Computed values

anatase (TiO2), P at the Ti position
functional: DD-RSH-CAM
remark: this method missed its lab check on levels
300 K emission peak width (FWHM) for capture of a VBM hole by the 0 charge state: 0.69 eV

bare Mo(110) versus amorphous Ta2O5 with 4.7 OH per nm², initial uptake of MoO2Br2 with no inhibitor, precursor at 10 Pa
functional: transition-state theory on rev-vdW-DF2//r2SCAN+rVV10 (no better than guessing on published processes)
remark: this method missed its lab check on sticking probabilities; first steps on ideal surfaces, not a film's selectivity; one patch of a glass that a learned potential made; the limits are for a further step that takes 1 s or no time; the slab has a lower form; this approach missed its lab check on selectivity; uptake on Mo(110) may be too high
lower limit of log10 of the uptake-rate ratio Mo(110)/Ta2O5 at 550 °C: 0.0
upper limit of log10 of the uptake rate on Mo(110) over that on Ta2O5 at 550 °C: 1.0

the aqueous equilibrium [Ni(H2PO4)(H2O)5]⁺ + H2PO4⁻ ⇌ [Ni(H2PO4)2(H2O)4] + H2O, ligand, in any protonation state: phosphate
functional: PBE0-D3(BJ)/SMD//B3LYP-D4 with no outer waters
remark: the same calculation in ωB97M-V/SMD missed its lab check; the method's mean absolute error on like measurements is 8.8 log units
common logarithm of the equilibrium binding constant at 25 °C: 6.4

pair of hydrogen atoms in a single oxygen vacancy in a-InGaZnO4 at a low density of 5.53 g/cm³, 7 sites able to capture electrons sampled, EF − E_CBM = 0
functional: HSE06 (relaxed in HSE06)
remark: a learned potential made the glass; not checked against measurements
proportion of sites with a stable charge of +2: 100 %

amorphous SiO2 with 4.1 OH per nm², reaction O-[C3H9Si]* + ZnEt2 → O-ZnEt* + [C3H9Si]Et (ZnEt2 = diethylzinc) at a full inhibitor layer of (dimethylamino)trimethylsilane (bound by SiMe3(NMe2) + H* → SiC3H9* + C2H7N; 2.8 per nm²), less one molecule per cell,, 1.45 nm² cell, gas at 10 Pa
functional: transition-state theory on HSE06-D3(BJ)//r2SCAN+rVV10
remark: not checked against measurements; one patch of a glass that a learned potential made; the slab has a lower form; with estimated vibrations
log10 of the net rate per site in s⁻¹ at 150 °C, ignoring competing reactions: -19.9
log10 of the net rate per site in s⁻¹ at 250 °C, ignoring competing reactions: -16.3
log10 of the net rate per site in s⁻¹ at 350 °C, ignoring competing reactions: -13.8

hydrolysis of the Si–O bond in the SiO2 cluster model Si(OH)3-OSi(OH)3 by H2O in aqueous solution, microsolvated by 2 additional waters, in pure water, associative channel
functional: r2SCAN-D4/SMD//B3LYP-D4
remark: this method missed its lab check
Gibbs free energy of activation ΔG‡ at 25 °C for the greatest climb from the reactants or any previously reached minimum: 82.5 kJ/mol
log10 k (Eyring, per bond, k in s⁻¹, 25 °C, pure water): -1.7

gas-phase reaction Ir(EtCp)(cod) → IrH(cod) + cyclo[C(CHCH3)CHCHCHCH], cod: 1,5-cyclooctadiene
functional: rev-vdW-DF2//PBE0-D3(BJ)
remark: not checked against measurements
ΔH_rxn at 298 K: 309.7 kJ/mol

the gas-phase ion-pair formation e⁻ + HfH4 → HfH3⁺ + H⁻ + e⁻
functional: PBE0-D3(BJ)//ωB97X-D3(BJ)
remark: not checked against measurements
thermochemical reaction threshold ΔE(0 K): 10.00 eV

amorphous In-Ga-Zn oxide (In:Ga:Zn = 1:2:1), Ga atom (bonded to 4 O; 3.37 Å from the defect) at interstitial H (charge +1; as a hydroxyl; nearest metals Zn at 2.4 Å, In at 2.6 Å, In at 2.6 Å, Ga at 2.9 Å and Ga at 3.0 Å)
functional: LAK on r2SCAN geometries
remark: such values missed their lab check; a learned potential made the glass; the sign means little, as η is near 1
nuclear quadrupole coupling constant C_Q of ⁷¹Ga: 12.8 MHz

gas-phase reaction PtHMe(cod) → Pt(cod) + CH4, cod: 1,5-cyclooctadiene
functional: CCSD(T)//PBE0-D3(BJ)
remark: not checked against measurements; the saddle lies below the separated products
ΔH^‡(298 K), single step: 112.8 kJ/mol

4H-SiC, Sb at the C position, 2b site, CN = 4 (Si), d_avg = 1.88 Å
functional: DD-RSH-CAM
remark: this charge state isn't settled
Sb–Si nearest-neighbour bond length for charge +2: 2.33 Å
displacement of Sb from the lattice site in charge state +2: 0.03 Å
Sb–Si nearest-neighbour bond length for charge 0: 2.31 Å
displacement of Sb from the lattice site in charge state 0: 0.03 Å

short-circuited VN(111)/ZrO2(001)/VN(111) capacitor with a polar Pca2_1 film and N-terminated electrodes, 8 cation planes thick, rock-salt VN strained to fit the film, abrupt single-domain model, polarization counted from cubic fluorite, at the interface that the polarization points away from
functional: r2SCAN+rVV10
remark: not checked against measurements; the electrode is strained by up to 5.0%; an electrode reconstructed; the film reconstructed here
interplanar distance from the film's interfacial cation layer to the nearest electrode plane: 3.36 Å
intralayer buckling of the electrode's 1st layer: 2.23 Å
Bader charge summed over the near half of the electrode, per interface area: 1.53 e/nm²
⟨q_Bader⟩ of the film's outermost O atoms: -1.22 e
maximum height of the film's O atoms above its outermost cation plane: 1.38 Å

baddeleyite (ZrO2), As at the O position, charge 0, spin 1/2, on the O site with 3 Zr at a mean 2.09 Å, about C1 symmetry, nucleus: As with 4 Zr at 2.49 to 2.83 Å and 3 O at 2.60 to 2.81 Å, part of the defect and with the most spin
functional: r2SCAN on HSE06 geometries
remark: this charge is never the stable one; the isotropic part lacks core polarization; in a test radical the isotropic part was over 25% off the all-electron value
isotropic part of the ⁷⁵As hyperfine interaction: 18.6 MHz
b(⁷⁵As) (anisotropic hf term, A∥ = a + 2b): 221 MHz

Si–N bond-breaking reaction of Si(NHSiH3)2F-NHSiH3 (a cluster representing silicon nitride) with F⁻ and NH4⁺ in water, with 3 extra water molecules treated explicitly, 1 mol L⁻¹ preassembled etchant, via an associative pathway
functional: ωB97M-V/C-PCM//B3LYP-D4
remark: this method missed its lab check; ωB97M-V's Si-N barriers are far below those from measured etch rates
Gibbs free energy of activation ΔG‡ at 25 °C for the greatest climb from the reactants or any previously reached minimum: 48.7 kJ/mol
log₁₀(k_TST/s⁻¹) per bond (25 °C, [preassociated etchant] = 1 M): 4.3

M-phase (P21/c) Hf0.5Zr0.5O2 (010) film with 6 layers of metal ions and vacuum on both sides, Hf and Zr planes interleaved one by one, 1×2 periodic cell, both faces bare
functional: one-shot HSE06 on r2SCAN+rVV10 orbitals and geometries
remark: not checked against measurements
surface formation energy (mean of both faces): 1.35 J/m2
energy measured from that of the bulk P21/c monoclinic structure: 374.2 meV per cation

zinc-blende Si0.5Ge0.5, H–B complex (H_i–B_Ge), an ordered alloy, charge -1, spin 1/2, about C3v symmetry, nucleus: Si with 1 B at 2.05 Å and 3 Ge at 2.40 to 2.44 Å, 4.05 Å from the atom with the most spin, mean of 3 alike
functional: HSE06 hybrid DFT
remark: this charge is never the stable one; probably depends on the cell's size; the isotropic part lacks core polarization
isotropic part of the ²⁹Si hyperfine tensor: 8.57 MHz
anisotropic ²⁹Si hyperfine constant b (A∥ = a + 2b): -0.58 MHz

SiN(CH3)2 adsorbed on Si-terminated TiSi(210) (axes b < c < a)
functional: rev-vdW-DF2
remark: this method missed its lab check
formation energy w.r.t. CH4(g) + NH3(g) + SiH4(g) + H2(g): 0.70 eV

reaction Ir(acac)(CO)2* + O* → Ir(CH3C(O)CC(CH3)O)(CO)2* + OH* on Ir(211), acac: acetylacetonate
functional: harmonic transition-state theory on r2SCAN+rVV10//rev-vdW-DF2
remark: the same calculation in rev-vdW-DF2 missed its lab check on barriers
log₁₀(k1/s⁻¹), forward step, per site with θ = 1 for each adsorbed reactant, T = 200 °C: -10.3
log₁₀(k1/s⁻¹), forward step, per site with θ = 1 for each adsorbed reactant, T = 300 °C: -6.2
log₁₀(k1/s⁻¹), forward step, per site with θ = 1 for each adsorbed reactant, T = 400 °C: -3.4
lg(k_rev/s⁻¹) at 300 °C, site-normalised, unit coverages: -7.7

N_O in amorphous In-Ga-Zn-O (In:Ga:Zn = 1:3:2), charge -1, as a nitride ion, with N bonded to Ga at 1.84 Å, Ga at 1.85 Å, Zn at 1.97 Å, Ga at 2.10 Å
functional: r2SCAN meta-GGA
remark: a learned potential made the glass
highest harmonic LVM wavenumber of the defect in a rigid host: 786 cm^-1
QTAIM charge of that N atom: -1.61 e

β-Si3N4(0001) surface terminated with 6.0 OH and 6.0 NH per nm², band of the antisymmetric Si-N stretch of NH bonded to two Si (one mode per cell), in-plane cell area of 1.5 nm²
functional: r2SCAN+rVV10
remark: less sure, as it couples to atoms that were held
share of the assigned vibration in the band: 55 %

SiC(ads) → C(ads) + Si(ads) on CoAl(110) with Al/Co termination
functional: RPBE//rev-vdW-DF2
remark: not checked against measurements
reaction energy E_rxn, non-interacting separate adsorbates: -0.52 eV

Pd on Pt's site beside a vacancy of Se in free-standing monolayer 1T-PtSe2
functional: rev-vdW-DF2
stable charge state at midgap Fermi level: 0.00 e

amorphous In-Ga-O with In:Ga = 1:1, In atom (neighbours O at 2.05, 2.05, 2.10, 2.19 and 2.58 Å; nearest metal Ga at 3.18 Å; 4.23 Å from the defect) at an O vacancy (charge +1; the missing O was bonded to 3 In and 1 Ga; nearest metals In at 1.9 Å, In at 2.1 Å, Ga at 2.4 Å, In at 2.6 Å and In at 3.8 Å)
functional: LAK on r2SCAN geometries
remark: not checked against measurements; a learned potential made the glass; the isotropic part lacks core polarization; this form is never the stable one in HSE06
isotropic hyperfine interaction with the indium-115 nucleus: 82.0 MHz
principal value of A(¹¹⁵In) with the smallest magnitude: 76.0 MHz
principal ¹¹⁵In hyperfine coupling constant of intermediate magnitude: 77.0 MHz
A_max(¹¹⁵In) (hyperfine principal value of largest magnitude): 92.0 MHz

tailed-C7 adsorbed on Ru(0001), tailed-C7: a ring of six bare carbon atoms with a seventh on it
functional: r2SCAN+rVV10//rev-vdW-DF2
remark: the same calculation in rev-vdW-DF2 missed its lab check
formation energy relative to CH4(g) and H2(g): 13.04 eV

P2* on Si-terminated C54-TiSi2(111)
functional: optB88-vdW//rev-vdW-DF2
remark: the same calculation in rev-vdW-DF2 missed its lab check; some starts fell apart, so it may be short-lived
formation energy relative to PH3(g) and H2(g): -1.34 eV

fluorinated β-Ga2O3(010) with 11.6 F/nm², ligand transfer F* + SiHCl(CH3)2 → Cl* + SiHF(CH3)2, which hands Cl to a top Ga atom (originally bonded to 3 F and 2 O), surface area of 1.37 nm² per cell
functional: r2SCAN+rVV10
remark: not checked against measurements; includes a rearrangement after desorption; the ligand ends on another atom; the surface is metastable, as it has a lower form
ΔE_des of the gaseous product: -0.09 eV

otherwise hydrogen-saturated 2×1 germanium (001) surface, band of the umbrella of GeH3 bonded to Ge (one mode per cell) at the reacting site before the step GeH3* → GeH* + H2(g) (at the two atoms of one dimer (Ge-GeH3 and Ge-H)), in-plane cell area of 2.6 nm²
functional: DFT (PBEsol)
remark: not checked against measurements
absolute IR intensity A per cell (E-field perpendicular to the surface): 93 km/mol

a single B adatom on monolayer MoS2
functional: r2SCAN+rVV10
dTS(ad–S), shortest, lowest-barrier hop: 1.81 Å
height h at the TS of the most favorable hop, above the top atom of the clean surface: 0.13 Å
QTAIM (Bader) charge at the saddle point of the lowest-barrier hop: 1.17 e
absolute value of the Hirshfeld-projected spin moment on the adatom, easiest-hop TS: 0.03 μB

gas-phase HfCl4⁺ production via e⁻ + HfCl4(NH3) → HfCl4⁺ + NH3 + 2e⁻
functional: PBE0-D3(BJ)//ωB97X-D3(BJ)
remark: not checked against measurements
thermochemical reaction threshold ΔE(0 K): 12.18 eV

H abstraction from adsorbed SiH3OC(CH3)(CHC(CH3)(O)), giving SiH2OC(CH3)(CHC(CH3)(O))* + H*, on Mo(110)
functional: harmonic transition-state theory on RPBE//rev-vdW-DF2
remark: a lower, chelated state may have been missed; it probably has a faster way to split
log10 kf(200 °C) in s⁻¹: 13.0
log10 kf(300 °C) in s⁻¹: 13.1
log10 kf(400 °C) in s⁻¹: 13.1

gaseous trimethyl(trimethylphosphine)gold (AuMe3(PMe3)), C atom (bonded to 3 H and Au; one of 3 alike), one molecule in free space
functional: r2SCAN ΔSCF on r2SCAN+rVV10 geometries
remark: its lab check passed, but lacked some of these elements
C 1s CEBE (vs. vacuum, calibrated to one measured line): 288.63 eV
C 1s chemical shift referenced to the carbon atom bonded to 4 H in the free CH4 molecule: -2.21 eV
C 1s initial-state shift vs. C bound to 4 H in CH4(g): -0.55 eV
final-state contribution to the C 1s core-level shift relative to C bonded to 4 H in gas-phase CH4: -1.66 eV

dissociation of adsorbed CH3C(N)CHO into adsorbed CH3C(CH)N and O on Cu(111)
functional: optB88-vdW//rev-vdW-DF2
remark: not checked against measurements
reaction energy E_rxn, non-interacting separate adsorbates: 1.05 eV